Simulation summary

With PBE0-D3(BJ)//ωB97X-D3(BJ), we obtain for the gas-phase ion-pair formation e⁻ + Ni(CO)3(NMe3) → Ni(CO)2(NMe3)⁻ + CO⁺ + e⁻ (remark: not checked against measurements; the double hybrid and the other functionals disagree) a thermochemical threshold energy at 0 K of 15.09 eV.
With HISS, we obtain for a B substitutional on Si ($\mathrm{B_{Si}}$) in beta-Si$_{3}$N$_{4}$ [P6$_{3}$/m] (net spin 1 μB at charge 0 and 0 μB at charge -1) (remark: such values missed their lab check) a relaxation energy (charge 0, from the geometry of charge -1) of 0.98 eV, a Huang Rhys factor (charge 0, from the geometry of charge -1) of 15, an effective phonon energy (charge 0, along the 0/-1 configuration coordinate) of 60 meV, a relaxation energy (charge -1, from the geometry of charge 0) of 1.18 eV, a Huang Rhys factor (charge -1, from the geometry of charge 0) of 15 and an effective phonon energy (charge -1, along the 0/-1 configuration coordinate) of 73 meV.
Calculations on TiCp(NH)Cl adsorbed on N/Ti-terminated TiN(100) with rev-vdW-DF2 (remark: this method missed its lab check) yield a formation energy (against Ti(s), CH4(g), HCl(g), NH3(g) and H2(g)) of 1.01 eV.
Calculations on interstitial H ($\mathrm{H_{i}}$) in alpha-Al$_{2}$O$_{3}$ (charge +1, no free-carrier scattering, 1e20 defects/cm³) with r2SCAN + T-matrix and Boltzmann transport (remark: this method missed its lab check on dopants that give free carriers; the defect's scattering is probably a little low) yield a mean phonon-defect scattering rate (2 THz) of 0.16 ns⁻¹, a mean phonon-defect scattering rate (3 THz) of 0.92 ns⁻¹, a mean phonon-defect scattering rate (4 THz) of 3.6 ns⁻¹, a mean phonon-defect scattering rate (6 THz) of 39 ns⁻¹, a mean phonon-defect scattering rate (8 THz) of 60 ns⁻¹ and a mean phonon-defect scattering rate (12 THz) of 90 ns⁻¹.
With DFT (r2SCAN), we obtain for an O atom (bonded to 2 In, 1 Ga and 1 Zn; 2.97 Å from the defect) at an O vacancy holding one H (charge +1; as H on metal; the missing O was bonded to 2 In and 2 Zn; nearest metals Zn at 2.0 Å, Zn at 2.0 Å, In at 2.1 Å, Zn at 3.2 Å and Ga at 3.3 Å) in amorphous InGaZnO4 (cooled at 270 K/ps) (remark: not checked against measurements; a learned potential made the glass; includes a lasting rearrangement of the glass; without the cell's charged background, about 0.2 eV higher per unit of positive charge; with the core hole its sign may differ) an initial-state O 1s binding-energy shift (relative to its element's mean in the defect-free film) of 0.64 eV and an initial-state O 1s binding-energy shift (relative to the same atom without the defect) of 0.01 eV.
Calculations on the reaction WF5* + H2 → WHF4* + HF on methylated amorphous SiO2 (a model of SiOCH), with 2.8 Si-CH3 and 1.4 OH per nm², carrying the product of O-H* + WF6 → O-WF5* + HF (1.45 nm² cell, gas at 10 Pa) with transition-state theory on r2SCAN+rVV10 (remark: not checked against measurements; one patch of a glass that a learned potential made; the slab may have a lower form) yield a Arrhenius activation energy of the reaction from the adsorbed state (250 °C) of 1.73 eV, a log10 of the prefactor of the reaction from the adsorbed state in s⁻¹ (250 °C) of 9.4, a log10 of the rate constant of the reaction from the adsorbed state in s⁻¹ (250 °C) of -7.2, a log10 of the reverse rate constant in s⁻¹ (250 °C) of 9.5, a Arrhenius activation energy of desorption of the gaseous product (250 °C) of 0.32 eV and a log10 of the prefactor of desorption of the gaseous product in s⁻¹ (250 °C) of 15.8.
Calculations on an O atom (bonded to 3 Ga; 3.36 Å from the defect) at an O vacancy holding one H (charge -1; as H on metal; the missing O was bonded to 4 Ga; nearest metals Ga at 1.9 Å, Ga at 2.1 Å, Ga at 2.2 Å, Ga at 2.3 Å and Ga at 3.2 Å) in amorphous Ga2O3 with HSE06 on r2SCAN geometries (remark: such values missed their lab check; a learned potential made the glass; metals trap two of the electrons, and in HSE06 such forms are almost never as stable as charge +1) yield a quadrupole coupling C_Q of ¹⁷O of 5.81 MHz.
Calculations on the gas-phase dissociation Ga(AsH3)⁻ → Ga⁻ + AsH3 with ωB97M-V//ωB97X-D3(BJ) (remark: not checked against measurements; an atom's spin-orbit lowering may be too small) yield a dissociation energy at 0 K of 0.21 eV.
Calculations on a single Rh adatom at a B-type step on Rh(111) with In in every other edge site with RPBE (remark: the adatom is metastable, as it's lower once it enters or rearranges the surface; the added element's arrangement is assumed) yield an energy at the step's foot relative to the terrace of -0.752 eV.
With r2SCAN-D4//ωB97X-D3(BJ), we obtain for the gas-phase dissociation AlH(NCO) → AlH + NCO (remark: not checked against measurements) a bond dissociation energy at 0 K of 4.06 eV.
With optB88-vdW//rev-vdW-DF2, we obtain for the reaction Al(C2H5)2* + TiCpCl3* → Al(C2H5)2Cl* + TiCpCl2* on Al-terminated Al3Ti(110) (remark: this method puts whole depositions too far uphill) a reaction energy (each species adsorbed separately) of -0.79 eV.
Calculations on the gas-phase addition pathway from WO2Cl2 + H2 to W(OH)2Cl2 with ωB97X-D3(BJ) yield a Hirshfeld charge on the W in the first reactant of 0.78 e, a H-H distance (reacting bond in the second reactant) of 0.76 Å and a H-H Mayer bond order (reacting bond in the second reactant) of 1.00.
Calculations on a defect pair of interstitial Ni and a substitutional Zn dopant ($\mathrm{Ni_{i}}$–$\mathrm{Zn_{Si}}$) in Si (net spin 2 μB at charge 0 and 1 μB at charge -1) with HISS (remark: the spin is unsure; such values missed their lab check) yield a relaxation energy (charge 0, from the geometry of charge -1) of 0.13 eV, a Huang Rhys factor (charge 0, from the geometry of charge -1) of 7.6, an effective phonon energy (charge 0, along the 0/-1 configuration coordinate) of 17 meV, a relaxation energy (charge -1, from the geometry of charge 0) of 0.13 eV, a Huang Rhys factor (charge -1, from the geometry of charge 0) of 7.1 and an effective phonon energy (charge -1, along the 0/-1 configuration coordinate) of 18 meV.
With transition-state theory on rev-vdW-DF2//r2SCAN+rVV10, we obtain for the reaction RuO4 → RuO3* + O* at a full inhibitor layer of acetic acid (bound by AcOH → C2H3O2* + ½ H2; 7.6 per nm²), less one molecule per cell, on clean ruthenium (0001) surface (1.57 nm² cell, gas at 10 Pa) (remark: not checked against measurements; its electronic state is in doubt; with estimated vibrations) a Arrhenius activation energy of the reaction from the adsorbed state (250 °C) of 0.74 eV, a log10 of the rate constant of the reaction from the adsorbed state in s⁻¹ (250 °C) of 6.0 and a log10 of the forward rate per site in s⁻¹, ignoring the reverse reaction (250 °C) of 4.2.
With RPBE, we obtain for tantalum at the Σ11 [1$\bar{1}$0](113) symmetrical tilt grain boundary in body-centered cubic molybdenum (1.01 solute atoms per nm²) (remark: the same calculation in r2SCAN missed its lab check) a segregation energy from its most stable site in bulk Mo (negative if bound) (most stable site) of -0.40 eV.
Calculations on Ta$_{2}$PdSe$_{6}$ [C2/m] (r2SCAN structure, axes b < c < a) with DFT (PBEsol) (remark: without dispersion, so weakly bound layers or chains may lie too far apart) yield a product ρλ of resistivity and mean free path (constant mean free path, from the conductivity's mean over directions) of 73.0 ×10⁻¹⁶ Ω m².